Simulation summary

According to PET-MAD-S 1.6 (machine-learned potential), ZrHfO₄ (space group P-4m2) (+1% biaxial strain in the (001) plane) has an energy relative to the unstrained structure of 4.044 meV/atom and a half-trace of the in-plane stress tensor (compression negative) of 5.701 GPa.